Computed values

- Cr1 Mo1 Nb6(100) slab (I4/mmm, no. 139), 11.3 Å thick film: HSE06 (remark: doubtful: it includes the strain energy of another functional's geometry) surface energy γ 2.5 J/m2
- Si2 Sn1 (P2/m, no. 10), V(Si)^0 defect (site 4 of 4), Si-rich limit, 24-atom supercell: r²SCAN+rVV10 (remark: doubtful: it includes the strain energy of another functional's geometry) formation energy 1.5 eV
- wolframite NiWO4, Ga(W) defect, 1 in every 4 substituted: r²SCAN+rVV10 (remark: not the ground state) cell spin magnetic moment 5 μ_B, highest spin magnetic moment among all atomic sites 1.582 μ_B
- beta-SnTe: B3LYP (remark: doubtful) calculated largest energy gap near the Fermi level 0.866 eV, calculated E_LUMO − E_HOMO 0.866 eV; vs expt.: band gap 0.18 eV
- F12 Na2 Os1 Ru1 (C2, no. 5): r2SCAN highest spin magnetic moment among all atomic sites 2.281 μ_B
- Al1 In2 Sb3(010) slab (Imm2, no. 44), 13.5 Å thick film: PBEsol EA 3.9 eV
- Si3 V1 W4(101) slab (I4/mcm, no. 140), 4.3 Å thick film: PBEsol work function Φ 4.6 eV
- Ag1 Hg2 In1 Se4 (I-42m, no. 121), Se(i)^0 defect, 32-atom host supercell, chemical potentials taken from the elemental phases: LDA (remark: doubtful: it includes the strain energy of another functional's geometry) formation energy 1.2 eV
- ordered Hf0.6Ti0.4N(001) slab (I4/mmm, no. 139), 11.0 Å thick film: HISS (remark: doubtful: it includes the strain energy of another functional's geometry) surface energy γ 1.3 J/m2
- N3 Sc2 Y1(100) slab (P2_1/m, no. 11), 5.6 Å thick film: PBEsol EA 2.9 eV
- Cd1 Cs1 Cu1 S2 (Cmme, no. 67): vdW-DF2 E_form -0.9 eV atom⁻¹
- Ni2 Pt1 W1(100) slab (I-4m2, no. 119), 5.5 Å thick film: vdW-DF-C09 DOS within ~0.2 eV of EF 1.035 states/eV per atom
- K2NaTiOF5 (I4mm), (100) surface, 11.7 Å film: AM05 EA 2.5 eV
- Ga3AlAs3Sb (R3m): PBEsol E_form -0.3 eV atom⁻¹
- HfS3 (P21/m), C substituting for S (site 2 of 3), 1 in 24: rVV10 ΔE_sub 3.9 eV
- Ga2 In4 P3 Sb3 (P1, no. 1): HSE06 DOS within ~0.4 eV of EF 0.032 states/eV per atom
- Bi1 In1 O3(010) slab (Pna2_1, no. 33), 8.4 Å thick film: HSE06 ionization energy 6.4 eV
- MgBe2Zn2S5 (R3m), Al substituting for Zn (site 2 of 2), 1 in 6: HSE06 (remark: doubtful) cell spin magnetic moment 0.000 μ_B, highest spin magnetic moment among all atomic sites 0.000 μ_B
- Fe3 Ge1(311) slab (Pm-3m, no. 221), 5.4 Å thick film: r2SCAN DOS within ~0.2 eV of EF 0.647 states/eV per atom, spin polarisation of the electronic states near the Fermi level -31.40 %, highest spin magnetic moment among all atomic sites 2.996 μ_B
- Ba2 La1 O6 Zr1 (C2/m, no. 12), Zr(Ba)^0 defect, 30-atom host supercell, chemical potentials taken from the elemental phases: r²SCAN+SOC (remark: doubtful: it includes the strain energy of another functional's geometry) formation energy -5.3 eV
- Al1 C1 Nb1 (P4/nmm, no. 129): r2SCAN DOS within ~0.4 eV of EF 0.441 states/eV per atom
- Cu1 Sr2(110) slab (I4/mmm, no. 139), 8.0 Å thick film: r2SCAN DOS within ~0.2 eV of EF 0.945 states/eV per atom
- Zr3Nb4N7 (Cm), neutral Zr vacancy (site 1 of 3), 42-atom cell: HISS DOS within ~0.4 eV of EF 0.126 states/eV per atom
- Co1 Ta5 (Cmmm, no. 65): PET-OMat-S (machine-learned potential) (remark: without LO-TO splitting) highest-frequency Γ mode without LO–TO splitting 188 cm-1